Relaxed structures from a DFT study of the aqueous cleavage of the In-Sb bond of InCl2(H2O)-SbH2 (a cluster model of InSb) by HCl; 3 further explicit waters, its parts already together

They can include metastable forms and fragments. Learned potentials proposed many of the starting structures.

The reactants' complex (3 Cl, 11 H, 1 In, 4 O and 1 Sb atoms, singlet), relaxed in B3LYP-D4 in a continuum of water:
20
pbc="F F F"
O -0.165 1.28 1.321
In -0.884 -0.81 1.649
Cl -2.776 -0.135 3.071
Cl 0.89 -1.371 3.261
Sb -1.215 -2.171 -0.75
Cl -0.055 0.852 -3.06
O 2.244 1.163 0.204
O -1.842 2.404 -0.461
O 2.394 -1.502 -0.445
H -0.768 1.745 0.679
H 0.743 1.276 0.893
H -0.426 -3.568 -0.149
H -2.763 -2.751 -0.3
H -0.397 -0.244 -2.428
H 2.32 0.218 -0.079
H 2.283 1.677 -0.617
H -1.473 2.219 -1.34
H -1.905 3.371 -0.419
H 1.914 -1.688 -1.268
H 1.881 -1.965 0.238
